DFT results

| Formula | Symmetry | Case | Functional | Remark | Result |
|---|---|---|---|---|---|
| Ca2SrCl6 | P-62m | - | DFT-r2SCAN | - | formation energy from the elements -2.72 eV/atom |
| CsSrIrH6 | F-43m | - | DFT-PBEsol | - | average electron effective mass 0.94 m_0 |
| Ga6AsP3Sb2 | P1 | - | DFT-PBEsol | - | volume 23.0 A^3/atom |
| Ge7S5SeTe | R3m | - | DFT-r2SCAN | doubtful: it includes the strain energy of another functional's geometry | formation energy from the elements -0.12 eV/atom |
| BeMg3S3Se | R3m | - | MVS | - | hole effective mass (harmonic mean over directions) 0.691 m_0 |
| NaIrF6 | R-3m | - | SevenNet-0 (machine-learned potential) | without LO-TO splitting | highest-frequency Γ mode without LO–TO splitting 627 cm⁻¹ |
| PdHgF6 | R-3 | - | RPA@r2SCAN | - | formation energy from the elements -1.33 eV/atom |
| Mg3RuGa3Ge2 | P-62m | - | MACE-MPA-0 (machine-learned potential) | - | formation energy from the elements -0.22 eV/atom |
| Sc3NiAl3Si2 | P-62m | - | DFT-PBEsol | - | C33 204.9 GPa; C44 109.9 GPa; isotropic Poisson ratio (VRH) 0.203; longitudinal sound speed in the polycrystalline material 7.740 km s⁻¹; isotropic aggregate V_S 4.725 km s⁻¹; Debye temperature (elastic) 614.6 K |
| BaScAgSe3 | Cmcm | on the lattice of BaYAgSe3 | PET-OMAD-S (machine-learned potential) | without LO-TO splitting | highest-frequency Γ mode without LO–TO splitting 208 cm⁻¹ |
| GaGeSb | R-3m | - | MACE-MPA-0 (machine-learned potential) | without LO-TO splitting | highest-frequency Γ mode without LO–TO splitting 238 cm⁻¹ |
| SrGaSi | I41md | - | rSCAN | - | electronic DOS in a window of about ±0.2 eV centered on the Fermi energy 0.390 states/eV per atom |